Simulation summary

According to PBEsol, Σ3 (112)[1-10] symmetric tilt grain boundary of CsCl-structured NiAl with substitutional Mn on Al sites (solute coverage 1.24 atoms/nm²) (remark: not checked against measurements) has an energy of segregation from the same kind of site in bulk NiAl to the most stable site (negative if bound) of -0.15 eV.